DFT results

* Ti3Pd4Al (#51): BEEF-vdW electronic DOS in a window of about ±0.4 eV centered on the Fermi energy 1.026 states/eV per atom, spin polarisation near the Fermi level 4.96 %, maximum spin magnetic moment on a single atom 0.457 μB
* MgCN2 (#122), (110) slab, 12.6 Å thick layer: MS1 (remark: doubtful: the cells may differ in a second way, such as a distortion that only some of them made, so their differences needn't come from the stated change) E_vac − E_CBM 1.87 eV
* ordered Zr0.5Ti0.5Te2 (#10), neutral antisite Te on the Ti sublattice, relative to the pure elements, supercell of 24 atoms: TM (remark: doubtful: it includes the strain energy of another functional's geometry) defect formation enthalpy ΔHf 2.80 eV
* CoNi2Se4 (#12), (010) slab, 5.4 Å thick layer: r2SCAN average nearest-neighbor distance ⟨dNN⟩ 2.294 Å, height difference between the highest and lowest nuclei in the film 3.927 Å, minimum atomic pair distance r_min 2.237 Å
* NbNi14Zn (#123), Co at the Ni position (site 4 of 5), 1/28 substitution: r2SCAN electronic DOS in a window of about ±0.4 eV centered on the Fermi energy 0.952 states/eV per atom, spin polarisation near the Fermi level -67.22 %, total spin magnetic moment of the cell 15.21 μB, maximum spin magnetic moment on a single atom 1.681 μB
* Cd2Hg4S3Se3 (#8): HSE06 calculated E_gap 0.58 eV
* Zr2TiVN4 (#160): r2SCAN+D3(BJ)-ATM E_f -1.73 eV atom⁻¹
* Li2RhGa (#216): HSE06 calculated E_gap 0.00 eV
* In4GaAlSb6 (#5), Tl at the In position (site 1 of 4), 1/12 substitution: PBEsol energy of substitution 0.27 eV
* Ru5Co3 (#156), Mo at the Ru position (site 4 of 5), doped with 20% molybdenum: OFR2 electronic DOS in a window of about ±0.4 eV centered on the Fermi energy 1.040 states/eV per atom, maximum spin magnetic moment on a single atom 1.500 μB
* AsP3 (#8), atomically thin sheet, N = 3 layers: HSE06+D3(BJ) calculated E_gap 1.21 eV
* CsTlI4 (#14): SCAN+rVV10 E_f -1.06 eV atom⁻¹
* Sr2PdO4 (#55): r2SCAN hole effective mass (harmonic mean over directions) 1.663 m0
* ordered Sn0.25Si0.25Ge0.5 (#44), (110) slab, film thickness: 11.8 Å, termination: H: HSE06 calculated direct band gap 1.775 eV
* Ni6AlTe2 (Cm), neutral Te vacancy (8-fold site), 36-atom cell, from the pure elements: MACE-MPA-0 (machine-learned potential) defect formation enthalpy ΔHf 2.18 eV
* TiP2S6 (#146), atomically thin sheet, 1-layer slab: rVV10 conduction-band effective mass 5.20 m0
* LaCu2P2 (#139), (100) slab, 3.9 Å thick layer: r2SCAN γ_surf 1.02 J m⁻²
* GaAl3N2As2 (P1): MACE-MPA-0 (machine-learned potential) (remark: doubtful: it relaxed to a cell whose proportions differ from the given one's by over 8%) cell volume per atom 15.9 Å3/atom
* SrTa4O11 (#182), Cr at the Ta position (site 1 of 2), 1/8 substitution: r2SCAN+rVV10 energy of substitution 5.68 eV
* Cd6ZnS2Se5 (R3m), neutral Cd vacancy (site 1 of 6), 42-atom cell, from the pure elements: HSE06 (remark: doubtful: it includes the strain energy of another functional's geometry) defect formation enthalpy ΔHf 4.36 eV
* CdHgZnS3 (#4): HSE06 minimum atomic pair distance r_min 2.351 Å
* TiIr2Cu (#123): r2SCAN electronic DOS in a window of about ±0.4 eV centered on the Fermi energy 0.712 states/eV per atom
* triple perovskite Ba3CoTa2O9, neutral antisite Co on the Ta sublattice, supercell of 30 atoms: r2SCAN (remark: doubtful: the cell isn't fully relaxed) electronic DOS in a window of about ±0.4 eV centered on the Fermi energy 0.238 states/eV per atom, spin polarisation near the Fermi level -65.09 %, total spin magnetic moment of the cell 12 μB, maximum spin magnetic moment on a single atom 3.058 μB
* La2Au4GaGe3 (#21), Si at the Ge position (4-fold site), 1/9 substitution: HSE06 energy of substitution 0.03 eV